Calculated properties

Nb2MoCN2 in P-6m2, (11-20) surface, 5.9 Å film by PBE => work function 4.09 eV
rhombohedral NiAu in R-3m, (10-10)-oriented surface, film thickness 6.5 Å by PBEsol => work function 5.06 eV
hcp copper in P63/mmc, (0001)-oriented surface, film thickness 22.7 Å by MS2 => work function 4.90 eV; vs expt.: Cu (fcc, Fm-3m): work function = 4.65 eV (polycrystal, photoelectric)
PdAu in Pm-3m, (110) surface, 13.7 Å film by PBE => work function 5.26 eV
monoclinic Zr2TiSe6 in C2/m, nanosheet, number of layers: 2 by rev-vdW-DF2 => work function 5.56 eV
monoclinic W3Ge2Si4 in C2/m, (110)-oriented surface, film thickness 7.6 Å by PBEsol => work function 4.36 eV
ZrTiTe4, nanosheet by PBEsol => work function 4.94 eV
tetragonal Ti2HfCN2 in I4/mmm, (110)-oriented surface, film thickness 6.6 Å by r²SCAN => work function 2.89 eV